Compound; Space group; Functional; Result
tetragonal Sc3Pd12Cu; P4/mmm, #123; r2SCAN; "Pd–Cu nearest-neighbor distance 2.72 Å; distance between nearest palladium atoms 2.72 Å; Sc–Pd nearest-neighbor distance 2.79 Å"
PtGeS4; C2/m; r2SCAN+rVV10; "Ge–S nearest-neighbor distance 2.38 Å; Pt–S nearest-neighbor distance 2.38 Å"